DFT results

* CrMnRhGe [F-43m]: DFT (r2SCAN) avg. Bader charge (Cr) 0.59 e, avg. Bader charge (Mn) 0.59 e, avg. Bader charge (Rh) -0.91 e, avg. Bader charge (Ge) -0.27 e
* Mg5Hg3 [P63/mcm]: DFT (r2SCAN) avg. Bader charge (Mg) 1.49 e, avg. Bader charge (Hg) -2.49 e
* InIrSe3 [C2/m]: r²SCAN+rVV10 avg. Bader charge (In) 1.14 e, avg. Bader charge (Ir) 0.29 e, avg. Bader charge (Se) -0.48 e
* CuHgSeCl [Pbam]: DFT (r2SCAN) avg. Bader charge (Cu) 0.49 e, avg. Bader charge (Hg) 0.54 e, avg. Bader charge (Se) -0.38 e, avg. Bader charge (Cl) -0.65 e
* ordered LaRh2Ge1.5Si0.5 [P-4m2]: DFT (r2SCAN) avg. Bader charge (La) 1.60 e, avg. Bader charge (Rh) -0.88 e, avg. Bader charge (Ge) 0.01 e, avg. Bader charge (Si) 0.29 e
* Hf10NbAlSb4 [I422]: DFT (r2SCAN) avg. Bader charge (Hf) 0.92 e, avg. Bader charge (Nb) -1.37 e, avg. Bader charge (Al) -1.10 e, avg. Bader charge (Sb) -1.67 e
* Sc8Ge3BiTe4 [R-3m]: DFT (r2SCAN) avg. Bader charge (Sc) 1.59 e, avg. Bader charge (Ge) -1.95 e, avg. Bader charge (Bi) -1.55 e, avg. Bader charge (Te) -1.33 e
* Re6CoPd [P-6m2]: DFT (r2SCAN) avg. Bader charge (Re) 0.11 e, avg. Bader charge (Co) -0.11 e, avg. Bader charge (Pd) -0.57 e
* Ti2CrCoIr2Ga2 [P-4m2]: DFT (r2SCAN) avg. Bader charge (Ti) 1.43 e, avg. Bader charge (Cr) 0.51 e, avg. Bader charge (Co) -0.14 e, avg. Bader charge (Ir) -1.86 e, avg. Bader charge (Ga) 0.25 e
* SrPd5Au7 [Imm2]: DFT (r2SCAN) avg. Bader charge (Sr) 1.50 e, avg. Bader charge (Pd) -0.05 e, avg. Bader charge (Au) -0.18 e
* CeTe2S [Cmcm]: r²SCAN+rVV10 avg. Bader charge (Ce) 1.79 e, avg. Bader charge (Te) -0.25 e, avg. Bader charge (S) -1.30 e
* C16H13ClN2O3 [Cc]: r²SCAN+rVV10 avg. Bader charge (C) 0.19 e, avg. Bader charge (H) 0.19 e, avg. Bader charge (O) -1.22 e, avg. Bader charge (N) -0.84 e, avg. Bader charge (Cl) -0.26 e